First-principles data

GW (G0W0@r2SCAN) predicts that NbTiSbO₆ (space group #2) (start: r²SCAN) has a calculated band gap E_g of 3.95 eV. r2SCAN meta-GGA gives the (011) surface of LiTaO3 (space group Pnma) a surface energy γ of 0.75 J m-2. r2SCAN meta-GGA gives a nitrogen interstitial (Nᵢ) in Ga₂Ta₃N (space group #213) a N–host binding energy for a single guest atom of -0.91 eV, a ΔV on adding one N atom of 10.4 Å³ and a change in total magnetization of the cell upon insertion of one N atom of 0.00 Bohr magnetons. HSE06 hybrid DFT gives TiGe₂O₆ (space group #162) a calculated band gap E_g of 3.74 eV. r2SCAN meta-GGA predicts that a (11-21)-oriented surface of Mg₅Sr (space group #191) has an electron work function of 3.46 eV. r2SCAN meta-GGA predicts that AlHg₂CuTe₄ (space group #82) has a crystal density of 6.68 g/cc, an energy relative to competing phases of -2 meV/atom and an atomisation energy per atom of 2.50 eV/atom. r2SCAN meta-GGA gives a (20-1)-oriented surface of Zr₆ZnN₃ (space group #11) an electron work function of 3.96 eV. r2SCAN+rVV10 gives AgF₂ (space group #60) a shear modulus of elasticity of 20 GPa and a Young's modulus of 53 GPa. r2SCAN+rVV10 predicts that a (331)-oriented surface of InPdMg (space group #216) has a surface energy γ of 1.09 J m-2. r2SCAN meta-GGA predicts that Pd₄La₃ (space group #148) has a B_0 of 77 GPa. r2SCAN meta-GGA gives a (001)-oriented surface of CePbN (space group #129) a surface energy γ of 0.62 J m-2. r2SCAN+rVV10 predicts that Ag₃Pd₂Y₃ (space group #63) (ISPIN = 1) has a calculated band gap E_g of 0.00 eV.